Ca4Ni3Zn (Pmm2) was studied in r2SCAN, where its imaginary part of the interband dielectric function at 3 eV equals 8.0 and its imaginary part of the interband dielectric function at 5 eV equals 2.7.
Within r2SCAN, ScPdSn2 (I4/mmm) is found to have an imaginary part of the interband dielectric function at 3 eV of 15 and an imaginary part of the interband dielectric function at 5 eV of 7.1.
YZr3Ir2 (Pmc2_1) was studied in r2SCAN, where its imaginary part of the interband dielectric function at 0.5 eV equals 56, its imaginary part of the interband dielectric function at 0.75 eV equals 34, its imaginary part of the interband dielectric function at 1 eV equals 25, its imaginary part of the interband dielectric function at 1.25 eV equals 22, its imaginary part of the interband dielectric function at 1.5 eV equals 20 and its imaginary part of the interband dielectric function at 2 eV equals 19.
HfTiN2 (R-3m) was studied in r2SCAN, where its imaginary part of the interband dielectric function at 0.5 eV equals 79, its imaginary part of the interband dielectric function at 0.75 eV equals 32, its imaginary part of the interband dielectric function at 1 eV equals 11, its imaginary part of the interband dielectric function at 1.25 eV equals 6.5, its imaginary part of the interband dielectric function at 1.5 eV equals 4.9 and its imaginary part of the interband dielectric function at 2 eV equals 2.9.
Within r2SCAN, LaCrGe3 (P63/mmc) is found to have an imaginary part of the interband dielectric function at 0.5 eV of 36, an imaginary part of the interband dielectric function at 0.75 eV of 26, an imaginary part of the interband dielectric function at 1 eV of 21, an imaginary part of the interband dielectric function at 1.25 eV of 23, an imaginary part of the interband dielectric function at 1.5 eV of 25 and an imaginary part of the interband dielectric function at 2 eV of 28.
Within r2SCAN+rVV10, AuGe2Te2 (C2/c) is found to have an imaginary part of the interband dielectric function at 3 eV of 17 and an imaginary part of the interband dielectric function at 5 eV of 8.0.
SnTaSe2 (C2) was studied in r2SCAN, where its imaginary part of the interband dielectric function at 0.5 eV equals 53, its imaginary part of the interband dielectric function at 0.75 eV equals 43, its imaginary part of the interband dielectric function at 1 eV equals 25, its imaginary part of the interband dielectric function at 1.25 eV equals 17, its imaginary part of the interband dielectric function at 1.5 eV equals 14 and its imaginary part of the interband dielectric function at 2 eV equals 10.
NbVWMo (F-43m) was studied in r2SCAN, where its imaginary part of the interband dielectric function at 0.5 eV equals 74, its imaginary part of the interband dielectric function at 0.75 eV equals 39, its imaginary part of the interband dielectric function at 1 eV equals 26, its imaginary part of the interband dielectric function at 1.25 eV equals 28, its imaginary part of the interband dielectric function at 1.5 eV equals 27 and its imaginary part of the interband dielectric function at 2 eV equals 25.
Within r2SCAN, Ag2Pd3Se6 (C2/m) is found to have an imaginary part of the interband dielectric function at 0.5 eV of 57, an imaginary part of the interband dielectric function at 0.75 eV of 36, an imaginary part of the interband dielectric function at 1 eV of 46, an imaginary part of the interband dielectric function at 1.25 eV of 31, an imaginary part of the interband dielectric function at 1.5 eV of 25 and an imaginary part of the interband dielectric function at 2 eV of 18.
Within r2SCAN, La3PdAl3Ge2 (P-62m) is found to have an imaginary part of the interband dielectric function at 0.5 eV of 22, an imaginary part of the interband dielectric function at 0.75 eV of 13, an imaginary part of the interband dielectric function at 1 eV of 27, an imaginary part of the interband dielectric function at 1.25 eV of 26, an imaginary part of the interband dielectric function at 1.5 eV of 26 and an imaginary part of the interband dielectric function at 2 eV of 27.
LiMg3Zn (Cmcm) was studied in r2SCAN, where its imaginary part of the interband dielectric function at 3 eV equals 6.8 and its imaginary part of the interband dielectric function at 5 eV equals 1.1.
MgIr4B4 (P4_2/nmc) was studied in r2SCAN, where its imaginary part of the interband dielectric function at 3 eV equals 19 and its imaginary part of the interband dielectric function at 5 eV equals 8.0.